Compound & System & Theory & Remark & Result \\
\hline
thermal-mode ALD of Al3Ti, step 1 Ti(C6H6)2, step 2 AlH(CH3)2, on the Al-terminated Al3Ti(110) growth surface & doses: 10 Pa for 2 s then 100 Pa for 10 s, with 5 s purges & a mean-field microkinetic model on r2SCAN+rVV10//rev-vdW-DF2 (worse than guessing on published processes) & this model missed its lab check; the model has no sink for the precursor's carbon, so any that stays limits growth; the cycles deposit an excess of the co-reactant's metal, with solid C favoured; the co-reactant alone keeps depositing its own metal & net Al atom uptake per ALD cycle at 200 °C 110 atoms/nm²; net Ti atom uptake per ALD cycle at 200 °C 0.00 atoms/nm²; net Al atom uptake per ALD cycle at 300 °C 21000 atoms/nm²; net Ti atom uptake per ALD cycle at 300 °C 0.00 atoms/nm²; net Al atom uptake per ALD cycle at 400 °C 20000 atoms/nm²; net Ti atom uptake per ALD cycle at 400 °C 0.00 atoms/nm² \\
thermal ALD of RuAl on Al-terminated RuAl(100) from Ru(Me-amd)2(CO)2, then Al(CH3)3, then H2 & doses: 10 Pa for 2 s then 100 Pa for 10 s then 100 Pa for 10 s, with 5 s purges, Me-amd: N,N'-dimethylacetamidinate & a mean-field microkinetic model on optB88-vdW//rev-vdW-DF2 (worse than guessing on published processes) & this model missed its lab check; depends on steps whose barriers are unknown; growth from the precursor alone may be false; the precursor already loosens a ligand as it lands; the model has no sink for the precursor's carbon, so any that stays limits growth; no growth of RuAl, with solid AlN favoured; that may be false, as this functional puts deposition too far uphill; not yet steady & net Al atom uptake per ALD cycle at 300 °C 0.035 atoms/nm²; net Ru atom uptake per ALD cycle at 300 °C 0.00 atoms/nm² \\
thermal atomic layer deposition of RhAl from Rh(CH2CHCH2)3 followed by Al(C2H5)3 on the mixed Al/Rh-terminated RhAl(110) surface & doses: 10 Pa for 2 s then 100 Pa for 10 s, with 5 s purges & a mean-field microkinetic model on RPBE//rev-vdW-DF2 (worse than guessing on published processes) & this model missed its lab check; the model has no sink for the precursor's carbon, so any that stays limits growth; no growth of RhAl, with solid C favoured; that may be false, as this functional puts deposition too far uphill; not yet steady & net Al atom uptake per ALD cycle at 400 °C 0.00 atoms/nm²; net Rh atom uptake per ALD cycle at 400 °C 0.00 atoms/nm² \\
CoAl deposition on CoAl(110) (Al/Co termination) by two-step thermal ALD with Co2(CO)8 dosed before AlH3(N(CH3)3) & doses: 10 Pa for 2 s then 100 Pa for 10 s, with 5 s purges & a mean-field microkinetic model on optB88-vdW//rev-vdW-DF2 (worse than guessing on published processes) & this model missed its lab check; growth from the precursor alone may be false; the model has no sink for the precursor's carbon, so any that stays limits growth; unlimited, CVD-like growth from an endless supply of gas, off the film's composition, with solid Al2O3 favoured; the co-reactant alone keeps depositing its own metal & net Al atom uptake per ALD cycle at 100 °C 1.4e+06 atoms/nm²; net Co atom uptake per ALD cycle at 100 °C 16 atoms/nm² \\
thermal ALD of TiAl on Al-terminated γ-TiAl(110) from TiCpCl3, then Al(CH3)3, then H2 & doses: 10 Pa for 2 s then 100 Pa for 10 s then 100 Pa for 10 s, with 5 s purges & a mean-field microkinetic model on r2SCAN+rVV10//rev-vdW-DF2 (worse than guessing on published processes) & this model missed its lab check; the model has no sink for the precursor's carbon, so any that stays limits growth; saturation is unsure, as dense layers rebuild the surface; the slab's lower magnetic state isn't used; the cycles deposit an excess of the co-reactant's metal, with solid C favoured; the co-reactant alone keeps depositing its own metal & net Al atom uptake per ALD cycle at 400 °C 9.3 atoms/nm²; net Ti atom uptake per ALD cycle at 400 °C 0.00 atoms/nm² \\
thermal-mode ALD of Al3Ta, step 1 TaI5, step 2 AlH(CH3)2, on the Al-terminated Al3Ta(110) growth surface & doses: 10 Pa for 2 s then 100 Pa for 10 s, with 5 s purges & a mean-field microkinetic model on RPBE//rev-vdW-DF2 (worse than guessing on published processes) & this model missed its lab check; growth from the precursor alone may be false; self-limited growth, off the film's composition, with solid Ta2C favoured; not yet steady & net Al atom uptake per ALD cycle at 100 °C 0.15 atoms/nm²; net Ta atom uptake per ALD cycle at 100 °C 0.22 atoms/nm² \\
Ir(acac)3/purge/Al(CH3)3/purge/H2/purge sequence for thermal ALD of IrAl on Al/Ir-terminated IrAl(110) & doses: 10 Pa for 2 s then 100 Pa for 10 s then 100 Pa for 10 s, with 5 s purges, acac: acetylacetonate & a mean-field microkinetic model on rev-vdW-DF2 (worse than guessing on published processes) & this model missed its lab check; the model has no sink for the precursor's carbon, so any that stays limits growth; no growth of IrAl, with solid Al2O3 favoured; that may be false, as this functional puts deposition too far uphill & net Al atom uptake per ALD cycle at 100 °C 0.00 atoms/nm²; net Ir atom uptake per ALD cycle at 100 °C 0.00 atoms/nm² \\
thermal ALD of NiAl on Al/Ni-terminated NiAl(110) from NiCl2, then Al(CH3CH(CH2)CH3)3 & doses: 10 Pa for 2 s then 100 Pa for 10 s, with 5 s purges & a mean-field microkinetic model on rev-vdW-DF2 (worse than guessing on published processes) & this model missed its lab check; growth from the precursor alone may be false; unlimited, CVD-like growth from an endless supply of gas, off the film's composition, with solid C favoured; the amount may depend on the film's assumed reach; the co-reactant alone keeps depositing its own metal & net Al atom uptake per ALD cycle at 400 °C 310 atoms/nm²; net Ni atom uptake per ALD cycle at 400 °C 30 atoms/nm² \\